First-principles data

compound	symmetry	system	method	calculated energy gap [eV]
GaBr2I	C2/m	-	HSE06	2.41
LaBiCu2O2Te2	P4mm	-	TASK	0.70
aluminum scandium indium nitride AlSc₄InN₆	#156	-	HSE06	1.47
magnesium mercury zinc selenide Mg₂HgZn₅Se₈	#156	+3% uniaxial deformation along [112̄0], cell otherwise fixed	MGGAC	1.69